DFT results

H-terminated Si(100)-(2×1) with one H per dimer atom, reaction Si-H* + Ge(OEt)4 → Si-Ge(OEt)3* + EtOH (ligand exchange on a hydrogen-ended surface), in-plane supercell area of 1.18 nm² | HSE06-D3(BJ)//r2SCAN+rVV10 with a ωB97M-V cluster correction (remark: not checked against measurements; crowded by its periodic images) | activation barrier (from the adsorbed state): 1.66 eV | transition-state energy (relative to the separated reactants): 0.98 eV | reverse barrier (from the adsorbed products): 2.02 eV | overall barrier (largest rise from any state to a later one, desorption included): 1.66 eV
α-cristobalite SiO$_{2}$(101) surface with 4.9 NH$_{2}$ groups per nm², etch step (*O)2Si(OH)2 + H2O(g) + H2O(g) → (*O)Si(OH)3 + *OH + H2O(g) (H2O breaking the Si-O back bond, with a second H2O as the proton's relay; once the site has reacted with 1 H2O), simulation cell of 1.63 nm² | HSE06-D3(BJ)//r2SCAN+rVV10 with a ωB97M-V cluster correction (remark: r2SCAN+rVV10 missed its lab check on barriers; a higher saddle may lie on the way; a lower path may exist; the surface is metastable, as it has a lower form) | activation barrier (from the adsorbed state): 1.14 eV | transition-state energy (relative to the separated reactants): 0.10 eV | reverse barrier (from the adsorbed products): 0.66 eV
Ge(110), with one H on each top Ge atom, etch step (*Ge)(*GeH)2GeF + F(g) → (*GeH)2GeF2 + *Ge• (F• breaking the Ge-Ge back bond), 1.36 nm² cell | r2SCAN+rVV10 (remark: this method missed its lab check on barriers; no saddle was found; semilocal DFT tends to lower or remove radicals' barriers) | activation barrier (from the start of the path): 0.00 eV
β-Si$_{3}$N$_{4}$(0001) functionalized with 6.0 NH$_{2}$ and 6.0 NH per square nanometer, reaction N-H* + Ge(NMe2)4 → N-Ge(NMe2)3* + HNMe2 (first ligand exchange), in-plane supercell area of 1.50 nm² | HSE06-D3(BJ)//r2SCAN+rVV10 with a ωB97M-V cluster correction (remark: r2SCAN+rVV10 missed its lab check on barriers) | activation barrier (from the adsorbed state): 2.09 eV | transition-state energy (relative to the separated reactants): 1.32 eV | reverse barrier (from the adsorbed products): 2.16 eV | overall barrier (largest rise from any state to a later one, desorption included): 2.09 eV